First-principles data

Q: What does HSE give for K2Zn2AsSb [P-6m2]?
A: The formation energy from the elements is -0.5 eV/atom.

Q: What does r²SCAN+D3(BJ) give for Al₃Ga₂Y₂As₇ [R3m, #160]?
A: The formation energy from the elements is -0.7 eV/atom.

Q: What does BLYP give for CaLa2Au [R-3m] (remark: doubtful: it includes the strain energy of another functional's geometry)?
A: The formation energy from the elements is -0.3 eV/atom.

Q: What does MACE-MPA-0 (machine-learned potential) give for AlCa₃AsO₃ [P6₃/mmc, #194]?
A: The formation energy from the elements is -2.3 eV/atom.

Q: What does HSE give for PdSc₂Si₂ [P4/mbm, #127]?
A: The formation energy from the elements is -1.0 eV/atom.

Task: estimate the r²SCAN result for NaGaSn [P63/mmc].
Answer: formation energy from the elements -0.2 eV/atom

Q: What does r²SCAN give for Cs2K2BeAs2 [R-3m]?
A: The formation energy from the elements is -0.6 eV/atom.

Q: What does r²SCAN give for Cu₂Sc₂Sr₃O₅S₂ [I4/mmm, #139]?
A: The formation energy from the elements is -2.7 eV/atom.

Q: What does AM05 give for Ga₄BP₅ [I4̄m2, #119] (remark: doubtful: it includes the strain energy of another functional's geometry)?
A: The formation energy from the elements is -0.3 eV/atom.

Task: estimate the optB88-vdW result for W₄TiTa₃ [Cmmm, #65] (remark: doubtful: it includes the strain energy of another functional's geometry).
Answer: formation energy from the elements -0.1 eV/atom

Task: estimate the SevenNet-l3i5+D3(BJ) (machine-learned potential) result for AlInO2Cl2 [Pmm2].
Answer: formation energy from the elements -1.9 eV/atom

Q: What does optPBE-vdW give for V₂CaO₆ [C2/m, #12]?
A: The formation energy from the elements is -2.8 eV/atom.
Experiment gives it a formation enthalpy of -2329.3 kJ/mol (single crystal, 298 K).

Q: What does MACE-MPA-0 (machine-learned potential) give for smithsonite (ZnCO3) [R-3c]?
A: The formation energy from the elements is -1.6 eV/atom.
In experiments on it, the formation enthalpy is -812.5 kJ/mol (smithsonite, 298 K).

Task: estimate the RPA@r²SCAN result for PSCl [P3m1, #156] (remark: doubtful: it includes the strain energy of another functional's geometry).
Answer: formation energy from the elements -0.2 eV/atom

Q: What does BEEF-vdW give for TaNb3V4Al4 [Pmm2]?
A: The formation energy from the elements is -0.2 eV/atom.

Q: What does HSE give for Cu₂MgSiTe₄ [I4̄2m, #121]?
A: The formation energy from the elements is -0.4 eV/atom.

Q: What does r²SCAN give for HfRbCsCl₄Br₂ [I4̄m2, #119]?
A: The formation energy from the elements is -2.2 eV/atom.

Task: estimate the HSE result for Cd₂SrTeO₆ [R3̄, #148].
Answer: formation energy from the elements -1.5 eV/atom

Task: estimate the SevenNet-l3i5 (machine-learned potential) result for Li2Cd2PAs [R3m].
Answer: formation energy from the elements -0.5 eV/atom

Q: What does r²SCAN+rVV10 give for MgHg4Se2Te3 [I-4m2]?
A: The formation energy from the elements is -0.3 eV/atom.

Q: What does optB88-vdW give for HfTiS4 [C2/c] (remark: doubtful: it includes the strain energy of another functional's geometry)?
A: The formation energy from the elements is -1.6 eV/atom.

Q: What does PET-MAD-S 1.6 (machine-learned potential) give for Ga2Al4P3Sb3 [P3m1]?
A: The formation energy from the elements is -0.3 eV/atom.

Q: What does GGA-PBEsol give for Al₂GaAs₃ [Immm, #71]?
A: The formation energy from the elements is -0.2 eV/atom.

Q: What does GGA-PBEsol give for CaRhSn3 [I4mm]?
A: The formation energy from the elements is -0.5 eV/atom.